Simulation summary

compound, symmetry, system, method, result
zinc-blende AlP, F-43m, Re on Al's site, r2SCAN meta-GGA, "nearest-neighbour distance d_NN of Re (neighbour: P), charge +2 2.32 Å; rhenium displacement from the lattice site in the +2 charge state 0.04 Å; nearest-neighbour distance d_NN of Re (neighbour: P), charge +1 2.33 Å; rhenium displacement from the lattice site in the +1 charge state 0.03 Å; nearest-neighbour distance d_NN of Re (neighbour: P), charge 0 2.32 Å; rhenium displacement from the lattice site in the 0 charge state 0.01 Å"
AlGa3P4, "P-43m, no. 215", "Re_Ga, alloy with ordered site occupancies", DD-RSH-CAM, "nearest-neighbour distance d_NN of Re (neighbour: P), charge -1 2.29 Å; rhenium displacement from the lattice site in the -1 charge state 0.10 Å"
InAl3P4, P-43m, "Re on Al's site, an ordered alloy", r2SCAN meta-GGA, "nearest-neighbour distance d_NN of Re (neighbour: P), charge +2 2.32 Å; rhenium displacement from the lattice site in the +2 charge state 0.01 Å; nearest-neighbour distance d_NN of Re (neighbour: P), charge +1 2.32 Å; rhenium displacement from the lattice site in the +1 charge state 0.01 Å; nearest-neighbour distance d_NN of Re (neighbour: P), charge 0 2.32 Å; rhenium displacement from the lattice site in the 0 charge state 0.01 Å"